DFT results

According to HSE06 on r2SCAN geometries, an O atom (bonded to 3 Ga; 2.73 Å from the defect) (the lower in coupling of 2 such) at an O vacancy with one H 2.9 Å away (charge -1; as H on metal; the missing O was bonded to 3 Ga; the metals nearest to the vacant site are Ga at 1.5 Å, Ga at 1.6 Å, Ga at 2.1 Å, Ga at 3.1 Å and Ga at 3.5 Å) in non-crystalline Ga-Zn oxide of metal composition Ga:Zn = 5:1 (remark: such values missed their lab check; a learned potential made the glass; metals trap two of the electrons) has an oxygen-17 quadrupolar coupling C_Q of 5.53 MHz.
At the r2SCAN-D4/SMD//B3LYP-D4 level, the cleavage of the Si–O bond in SiF₃-OH by aqueous H₃PO₄ (3 extra explicit H2O, [etchant] = 1 M, associative pathway) (remark: this method missed its lab check) shows a free energy of intermediate 1 (adduct) at 25 °C with respect to the separated reactants of 5.6 kJ mol⁻¹, a free energy of the hydrogen-transfer transition state TS2 with respect to the isolated reactants at 25 °C of 15.4 kJ mol⁻¹, a relative Gibbs energy of the adduct INT2 (25 °C, separated reactants as zero) of 16.3 kJ mol⁻¹ and a Gibbs energy ΔG of the post-reactive complex relative to the reactants at infinite separation (25 °C) of 36.6 kJ mol⁻¹.
According to rev-vdW-DF2, outdiffusion of atomic nitrogen at the aluminum/nickel-terminated NiAl(110) surface (7 N* per cell, areal density 10.0 nm⁻², weakest-binding N emerging from its minimum-energy site ≤ 2.15 Å deep to its minimum-energy surface site, other N* staying adsorbed) (remark: not checked against measurements; the layer reconstructs the surface, and other reconstructions may be lower; not the effective barrier, as the route passes a lower minimum that would trap the atom) has a saddle-point energy relative to the initial site, ZPE not included of 0.95 eV.
At the rev-vdW-DF2 level, Ti on Mo's site beside a vacancy of Te in free-standing monolayer 2H-MoTe2 (remark: a lower bound, as the guest's own compounds aren't counted; not checked against measurements) shows a neutral-state formation energy at Te-rich chemical potentials, with hexagonal close-packed titanium as the Ti source of 1.06 eV.
According to DD-PBE0 on HSE06 geometries, Ti on Si's site next to interstitial H in 4H-SiC in P63mc (4H polytype, charge 0, spin 1/2, on the quasi-cubic site of Si, about Cs symmetry, nucleus: Si with 4 C at 1.83 to 1.90 Å, 3.16 Å from the atom with the most spin, mean of 2 alike) (remark: this charge is never the stable one) has a site spin magnetisation (Voronoi-cell integration) of 0.004 electrons.
According to RPBE//r2SCAN+rVV10, the removal of one surface atom as Ir(g) on O-adsorbed Ir(111) (θ = 7.9 O/nm², initially adsorbate-free surface) (0.76 nm² slab cell) (remark: not checked against measurements; an upper bound) has an energy cost of removal at the easiest site found, with any ligands abstracted from the surface of 7.02 eV.
According to HSE06 on r2SCAN geometries, an O atom (bonded to 3 Ga; 3.38 Å from the defect) at an O vacancy with one H 3.0 Å away (charge -1; as H on metal; the missing O was bonded to 3 Ga; the metals nearest to the vacant site are Ga at 1.5 Å, Ga at 1.8 Å, Ga at 2.3 Å, Ga at 3.2 Å and Ga at 3.5 Å) in a-Ga₂O₃ (remark: such values missed their lab check; a learned potential made the glass; metals trap two of the electrons) has an oxygen-17 quadrupolar coupling C_Q of 5.86 MHz.
At the DD-PBE0 on HSE06 geometries level, Al_Y in C-type Y₂O₃ (charge -1, spin 1/2, on the Y site with 6 O at a mean 2.28 Å, about C1 symmetry, nucleus: Y with 6 O at 2.22 to 2.47 Å, with the most spin) (remark: hardly checked against measurements for such a metal; the orbital term is left out, and may be large; the isotropic part lacks core polarization) shows a ⁸⁹Y Fermi contact coupling a_iso of -60.5 MHz and a ⁸⁹Y uniaxial hyperfine constant (A∥ − a_iso)/2 of -3.20 MHz.